First-principles data

Q: What does r²SCAN give for YbNiAl intermetallic (space group P-62m)?
A: The total magnetic moment per atom is 0.00 Bohr magnetons per atom.

Task: estimate the r²SCAN result for sodium tin sulfide (Na2SnS3) (space group C2/m).
Answer: total magnetic moment per atom 0.00 Bohr magnetons per atom